First-principles data

crystal	space group	method	ρ_calc [g/cm^3]	energy relative to competing phases [meV/atom]	electronic density of states at the Fermi level N(EF) [per eV per atom]
Y2Si3	No. 44	DFT-r2SCAN	4.05	88	0.26